First-principles data

aminated m-HfO2(001) with 3.8 bridging NH2/nm² and 3.8 bridging OH/nm², reaction N-H* + HfCl4 → N-HfCl3* + HCl at a full inhibitor layer of butanethiol (bound by BuSH + NH2* → C4H9S* + NH3; 3.8 per nm²), less one molecule per cell,, slab cell with a surface area of 1.06 nm² by ωB97M-V//r²SCAN+rVV10 (remark: not checked against measurements; the slab has a lower form) => reaction energy between isolated reactants and isolated products -0.35 eV
α-cristobalite SiO2(101) surface with 4.9 NH2 groups per nm², reaction N-H* + HfCp(NMe2)3 → N-Hf(C5H5)(NMe2)2* + HNMe2 (HfCp(NMe2)3 = (cyclopentadienyl)tris(dimethylamido)hafnium), slab cell with a surface area of 1.63 nm² by r²SCAN+rVV10 (remark: not checked against measurements; the slab has a lower form; the surface is metastable, as it has a lower form) => reaction energy before product desorption, relative to the separated reactants -0.90 eV, reaction energy between isolated reactants and isolated products -0.64 eV, overall energy change from isolated reactants to isolated products (with annealing of the surface) -0.74 eV, by-product desorption energy 0.26 eV
bare TiN(100), reaction MoO2Cl2 → MoO2Cl* + Cl* at a full inhibitor layer of 2,2,6,6-tetramethyl-3,5-heptanedione (enol) (bound by Hthd → C11H19O2* + ½ H2; 1.7 per nm²), 1.78 nm² cell by optB88-vdW//r²SCAN+rVV10 (remark: not checked against measurements; its electronic state is in doubt) => reaction energy before product desorption, relative to the separated reactants -3.77 eV
amorphous MoO3 with 4.1 OH per nm² (a model of molybdenum's native oxide), reaction O-H* + MoCl5 → O-MoCl4* + HCl at a full inhibitor layer of pyridine (bound by pyridine → C5H4N* + H*; 2.0 per nm²), less one molecule per cell,, 1.46 nm² cell by HSE06-D3(BJ)//r²SCAN+rVV10 (remark: not checked against measurements; a structure isn't fully relaxed; its electronic state is in doubt; one patch of a glass that a learned potential made) => reaction energy before product desorption, relative to the separated reactants -1.37 eV
clean Ru(0001) surface, reaction [C8H17S]* + RuO4 → [C8H17S]ORuO3* at a full inhibitor layer of 1-octanethiol (bound by OctSH → C8H17S* + ½ H2; 5.7 per nm²), slab cell with a surface area of 1.57 nm² by rev-vdW-DF2//r²SCAN+rVV10 (remark: not checked against measurements; other bonds change too) => reaction energy before product desorption, relative to the separated reactants -2.07 eV
clean Cu(110) surface, reaction MoO2Cl2 → MoO2Cl* + Cl* at a full inhibitor layer of aniline (bound by aniline → C6H6N* + ½ H2; 3.7 per nm²), slab cell with a surface area of 1.08 nm² by optB88-vdW//r²SCAN+rVV10 (remark: not checked against measurements; includes a rearrangement of the surface; the inhibitors move aside, over an unknown barrier) => reaction energy before product desorption, relative to the separated reactants -1.82 eV
W(110), with half a layer of O in threefold hollows (2×1), reaction RuCp2 → C10H9Ru* + H* (by C-H scission, on the surface's metal atoms; RuCp2 = bis(cyclopentadienyl)ruthenium), 1.13 nm² cell by r²SCAN+rVV10 (remark: not checked against measurements) => reaction energy before product desorption, relative to the separated reactants -1.14 eV
Si(100)-(2×1), with one NH2 and one H on each dimer, and every NH2 on the same side of the row, reaction N-H* + MoO2Cl2 → N-MoOCl2(OH)*, 1.18 nm² cell by r²SCAN+rVV10 (remark: not checked against measurements; other bonds change too) => reaction energy before product desorption, relative to the separated reactants -2.01 eV